Computed values

1. Ba2ZrTiO6 [Fm-3m], +1.5% biaxial strain parallel to (001): DFT-PBEsol mean clamped-ion dielectric constant 5.702, static refractive index n(0) averaged over directions 2.388, optical anisotropy Δn (n_e − n_o) 0.015